formula & symmetry & measured & theory & remark & ΔE$_f$ [eV atom⁻¹] \\
\hline
InGa$_2$TeSe$_2$ & P3m1, #156 & - & HSE06+D3(BJ) & - & -0.53 \\
PtCu & P4/nmm & - & r2SCAN & - & -0.10 \\
CoSnCl2F4 & P-1 & - & r2SCAN & doubtful: it relaxed to a cell whose proportions differ from the given one's by over 8% & -2.00 \\
LaYNb$_4$Ru$_6$ & I4/mmm, #139 & - & r2SCAN & - & -0.30 \\
SrCaBi2F10 & C2 & - & LDA & doubtful: it includes the strain energy of another functional's geometry & -3.25 \\
Ta2Pd3RhAl2 & I4mm & - & SCAN+rVV10 & - & -0.76 \\
ZnAt$_2$ & P4$_2$/nmc, #137 & - & optB86b-vdW & - & -0.58 \\
AuNi$_5$Sn$_2$ & I4/mmm, #139 & - & LAK & - & 0.07 \\
RuPSe & P2$_1$/c, #14 & - & LDA & doubtful: it includes the strain energy of another functional's geometry & -0.55 \\
RuNi$_4$Al$_5$ & P4/mmm, #123 & - & WC & doubtful: it includes the strain energy of another functional's geometry & -0.66 \\
HfTiPd$_6$Zn$_4$ & I4/mmm, #139 & - & r2SCAN & - & -0.60 \\
LuVN$_2$ & P6$_3$/mmc, #194 & - & TPSS & doubtful: it includes the strain energy of another functional's geometry & -1.42 \\
NaSr$_2$AcTe$_3$Se & Pm, #6 & - & r2SCAN & - & -1.92 \\
BaSrScNbO6 & Cm & - & PBEsol & - & -3.22 \\
FeP$_2$ (iron diphosphide) & I4/mcm, #140 & FeP2 (Pnnm): formation enthalpy = -46 kcal/mol, or -0.665 eV/atom (298 K) & HSE06 & - & 0.35 \\
ordered ScMg$_{0.5}$Zn$_{0.5}$ & P4/mmm, #123 & - & r2SCAN & - & -0.23 \\
In3Ti3AlAs7 & R3m & - & PBEsol & - & -0.22 \\
Ba4Hg2BiAsSb2 & Pm & - & r2SCAN & - & -0.97 \\
CuAg3Ge2Se2Te4 & P1 & - & r2SCAN & - & -0.12 \\
Cu$_3$AsS$_4$ & P$\bar{4}$3m, #215 & Cu3AsS4 (phase not stated): formation enthalpy = -172.2 kJ/mol (298 K, EMF) & SOGGA & - & -0.21 \\
Pt$_6$SnSb & Fm$\bar{3}$m, #225 & - & r2SCAN & - & -0.25 \\
NbNi$_2$ & Cmcm, #63 & - & rSCAN & doubtful: it includes the strain energy of another functional's geometry & -0.21 \\
Ca$_3$Al$_4$Ga$_2$ & P$\bar{6}$2m, #189 & - & PBEsol+SOC & doubtful: it includes the strain energy of another functional's geometry & -0.37 \\
TiWGe & I4mm, #107 & - & MS0 & - & -0.25 \\